Calculated properties

At the PBEsol level, La2Ni2AlSi [P4mm, tetragonal] shows a lowest q = 0 optical phonon frequency ν_opt (minus sign if imaginary) of 75.24 cm^-1.
At the PBEsol level, Fr5CuO2Se [P4/mmm] (on the lattice of Fr5CuO2Po) shows a lowest q = 0 optical phonon frequency ν_opt (minus sign if imaginary) of 16.67 cm^-1.